Simulation summary

Crystal	Space group	Case	Method	Remark	Result
two-layer pseudowollastonite (CaSiO3)	-	(10-1) slab	HSE06, as a correction to r2SCAN	-	EA (HSE06) 1.99 eV; IP (HSE06) 8.54 eV
Rb2MgZnF6	P4/mmm	(110) slab	HSE06, as a correction to r2SCAN	from the mean of two faces 2.0 eV apart; about 0.7 eV more on a face of like energy	EA (HSE06) 0.34 eV; ionisation energy (IE) of the most stable crystal face calculated with HSE06 8.01 eV
β-LiGaO2	-	(010) slab	HSE06, as a correction to r2SCAN	-	EA (HSE06) 2.85 eV; ionisation energy (IE) of the most stable crystal face calculated with HSE06 7.94 eV
BaSiO3	C2/c	(10-1) slab	HSE06, as a correction to r2SCAN	-	EA (HSE06) 1.09 eV; IP (HSE06) 7.37 eV
Cu2MgGeTe4	I-42m	(001) slab	HSE06, as a correction to r2SCAN	-	EA (HSE06) 4.13 eV; ionisation energy (IE) of the most stable crystal face calculated with HSE06 5.11 eV
In3AlO6	R-3	(21-34) slab	HSE06, as a correction to r2SCAN	-	EA (HSE06) 3.63 eV; ionisation energy (IE) of the most stable crystal face calculated with HSE06 7.01 eV
Ba2CaWO6	I4/m	(001) slab	HSE06, as a correction to r2SCAN	from the mean of two faces 1.1 eV apart; about 1.4 eV less on a face of like energy	EA (HSE06) 1.42 eV; ionisation energy (IE) of the most stable crystal face calculated with HSE06 5.83 eV
Ag3NSeO3	R3c	(11-20) slab	HSE06, as a correction to r2SCAN	-	EA (HSE06) 3.96 eV; ionisation energy (IE) of the most stable crystal face calculated with HSE06 6.00 eV
Nd6OsO12	R-3	(0001) slab	HSE06, as a correction to r2SCAN	4f levels left out	EA (HSE06) 4.04 eV; IP (HSE06) 5.47 eV
orthorhombic La2TiO5	-	(210) slab	HSE06, as a correction to r2SCAN	-	EA (HSE06) 1.48 eV; IP (HSE06) 6.68 eV
Mg(IO3)2	P21	(100) surface	HSE06, as a correction to r2SCAN	a learned potential puts a cut that couldn't be used 0.09 J/m² lower	EA (HSE06) 3.37 eV; ionisation energy (IE) of the most stable crystal face calculated with HSE06 8.50 eV
scheelite LaNbO4	-	(001) slab	HSE06, as a correction to r2SCAN	-	EA (HSE06) 2.31 eV; IP (HSE06) 8.07 eV
Cu3VO6	Cmc21	(130) slab	HSE06, as a correction to r2SCAN	-	EA (HSE06) 6.22 eV; IP (HSE06) 8.42 eV
La2MgTiO6	P21/c	(010) slab	HSE06, as a correction to r2SCAN	-	EA (HSE06) 2.18 eV; IP (HSE06) 7.19 eV
Ra3Er2O5Cl2	I4/mmm	(001) slab	HSE06, with the vacuum from r2SCAN	4f levels left out	EA (HSE06) 0.98 eV; ionisation energy (IE) of the most stable crystal face calculated with HSE06 6.24 eV
ilmenite-type CdGeO3	-	(0001) slab	HSE06, as a correction to r2SCAN	-	EA (HSE06) 3.07 eV; ionisation energy (IE) of the most stable crystal face calculated with HSE06 6.45 eV
CsCuTe3	C2/c	(010) slab	HSE06, as a correction to r2SCAN	-	EA (HSE06) 3.26 eV; ionisation energy (IE) of the most stable crystal face calculated with HSE06 4.13 eV
TaNbO2N2	C2/m	(110) slab	HSE06, as a correction to r2SCAN	-	EA (HSE06) 4.45 eV; IP (HSE06) 7.50 eV
BiCd4O(BO3)3	Cm	(20-1) surface	HSE06, as a correction to r2SCAN	-	EA (HSE06) 2.74 eV; IP (HSE06) 6.30 eV
Cs3OCl	Pnma	(101) slab	HSE06, as a correction to r2SCAN	-	EA (HSE06) -0.25 eV; ionisation energy (IE) of the most stable crystal face calculated with HSE06 2.64 eV
NaPb2BiO6	R3	(10-10) slab	HSE06, as a correction to r2SCAN	-	EA (HSE06) 4.81 eV; ionisation energy (IE) of the most stable crystal face calculated with HSE06 6.39 eV
Ca2Mn3O8	C2/m	(31-1) slab	HSE06, as a correction to r2SCAN	-	EA (HSE06) 3.84 eV; IP (HSE06) 7.33 eV
ilmenite-type MgSnO3	-	(0001) slab	HSE06, as a correction to r2SCAN	-	EA (HSE06) 2.44 eV; IP (HSE06) 6.95 eV
Y3Ge6N11	P4bm	(100) slab	HSE06, as a correction to r2SCAN	a learned potential puts a cut that couldn't be used 0.36 J/m² lower; the crystal distorts in a learned potential	EA (HSE06) 1.70 eV; ionisation energy (IE) of the most stable crystal face calculated with HSE06 5.77 eV
2H-CuScO2	-	(10-10) slab	HSE06, as a correction to r2SCAN	-	EA (HSE06) 2.06 eV; ionisation energy (IE) of the most stable crystal face calculated with HSE06 5.72 eV
NpNbO4	C2/c	(010) surface	HSE06, as a correction to r2SCAN	-	EA (HSE06) 3.05 eV; IP (HSE06) 4.79 eV
K4CdAs2	R-3m	(0001) surface	HSE06, as a correction to r2SCAN	-	EA (HSE06) 1.75 eV; ionisation energy (IE) of the most stable crystal face calculated with HSE06 2.95 eV
BaTa2O6	Fm-3m	(100) slab	HSE06, as a correction to r2SCAN	-	EA (HSE06) 2.82 eV; ionisation energy (IE) of the most stable crystal face calculated with HSE06 6.26 eV
ScTaO4	C2/c	(010) slab	HSE06, as a correction to r2SCAN	-	EA (HSE06) 3.75 eV; IP (HSE06) 9.18 eV
Ba2CaTeO6	Fm-3m	(100) surface	HSE06, as a correction to r2SCAN	from the mean of two faces 1.1 eV apart; about 1.4 eV less on a face of like energy	EA (HSE06) 0.44 eV; ionisation energy (IE) of the most stable crystal face calculated with HSE06 5.79 eV
jervisite (NaScSi2O6)	-	(110) slab	HSE06, as a correction to r2SCAN	-	EA (HSE06) 1.10 eV; ionisation energy (IE) of the most stable crystal face calculated with HSE06 8.17 eV
BiInO3	Pna21	(110) surface	HSE06, as a correction to r2SCAN	about 0.7 eV more on a face of like energy; a learned potential puts a cut that couldn't be used 0.13 J/m² lower	EA (HSE06) 1.95 eV; IP (HSE06) 6.12 eV